Simulation summary

## AsCdGaS [R3m]
HSE06+SOC results
undoped electrical conductivity over relaxation time along the a axis at 900 K: 0.0012 ×10¹⁸ per Ω m s
undoped conductivity σ along lattice vector c divided by scattering time τ at 900 K: 0.00073 ×10¹⁸ per Ω m s

## SiTe [Cm]
HSE06+SOC results
intrinsic σ/τ at 600 K: 0.0015 ×10¹⁸ per Ω m s
intrinsic σ/τ at 900 K: 0.054 ×10¹⁸ per Ω m s

## MgO₃Sn₂ [Pnma]
HSE06+SOC results
undoped electrical conductivity over relaxation time along the a axis at 900 K: 0.00025 ×10¹⁸ per Ω m s
σ_bb/τ at zero doping and T = 900 K: 0.00024 ×10¹⁸ per Ω m s
undoped conductivity σ along lattice vector c divided by scattering time τ at 900 K: 0.00055 ×10¹⁸ per Ω m s

## NbO₂ [I4₁/a]
r²SCAN+SOC results
remark: The undoped crystal's own electrons and holes change the coefficient by 10 μV/K or more up to 10¹⁹ per cm³ at 600 K and up to 10²⁰ at 900 K, and the second set's often at heavier doping and lower temperature too. Those values, of which some even have their sign reversed, hang on the gap, and on giving electrons and holes the same relaxation time. r2SCAN usually makes a gap too narrow. HSE06 gives these bands a gap of 1.27 eV
undoped electrical conductivity over relaxation time along the a axis at 300 K: 0.00038 ×10¹⁸ per Ω m s
undoped electrical conductivity over relaxation time along the a axis at 600 K: 0.14 ×10¹⁸ per Ω m s
undoped electrical conductivity over relaxation time along the a axis at 900 K: 1.2 ×10¹⁸ per Ω m s
undoped conductivity σ along lattice vector c divided by scattering time τ at 300 K: 0.00031 ×10¹⁸ per Ω m s
undoped conductivity σ along lattice vector c divided by scattering time τ at 600 K: 0.10 ×10¹⁸ per Ω m s
undoped conductivity σ along lattice vector c divided by scattering time τ at 900 K: 0.88 ×10¹⁸ per Ω m s

## Ag6SiO4(SO4) [I41/amd]
HSE06+SOC results
undoped electrical conductivity over relaxation time along the a axis at 600 K: 0.00058 ×10¹⁸ per Ω m s
undoped electrical conductivity over relaxation time along the a axis at 900 K: 0.019 ×10¹⁸ per Ω m s
undoped conductivity σ along lattice vector c divided by scattering time τ at 600 K: 0.00077 ×10¹⁸ per Ω m s
undoped conductivity σ along lattice vector c divided by scattering time τ at 900 K: 0.026 ×10¹⁸ per Ω m s

## PrP5 [P21/m]
HSE06 results
intrinsic σ/τ at 300 K: 5.1e-05 ×10¹⁸ per Ω m s
intrinsic σ/τ at 600 K: 0.024 ×10¹⁸ per Ω m s
intrinsic σ/τ at 900 K: 0.24 ×10¹⁸ per Ω m s

## Ag₂HgS₂SnTe₂ [C2]
HSE06+SOC results
intrinsic σ/τ at 300 K: 1.1e-05 ×10¹⁸ per Ω m s
intrinsic σ/τ at 600 K: 0.010 ×10¹⁸ per Ω m s
intrinsic σ/τ at 900 K: 0.13 ×10¹⁸ per Ω m s

## ordered Mg₀.₅Hg₀.₅Te [I4̄2d]
r²SCAN+SOC results
undoped electrical conductivity over relaxation time along the a axis at 600 K: 0.00014 ×10¹⁸ per Ω m s
undoped electrical conductivity over relaxation time along the a axis at 900 K: 0.0074 ×10¹⁸ per Ω m s
undoped conductivity σ along lattice vector c divided by scattering time τ at 600 K: 0.00013 ×10¹⁸ per Ω m s
undoped conductivity σ along lattice vector c divided by scattering time τ at 900 K: 0.0070 ×10¹⁸ per Ω m s